Q: What does r²SCAN give for a Si dangling bond (backed by two Ge and one Si) with added NH2 near the interface of HfO2/SiO2 on Si0.75Ge0.25(001) strained to Si (0.6 Å into the Si0.75Ge0.25 from interface 4, the lower (001) face of Si0.75Ge0.25 against SiO2) (remark: one site in one model; the passivant also bonds to other atoms; this method missed its lab check)?
A: The N-H bond length (charge state 0) is 1.016 Å, the harmonic N-H stretch wavenumber (charge state 0) is 3489 cm-1, the anharmonic N-H stretch wavenumber (charge state 0) is 3342 cm-1, the harmonic N-D stretch wavenumber (charge state 0) is 2549 cm-1 and the anharmonic N-D stretch wavenumber (charge state 0) is 2471 cm-1.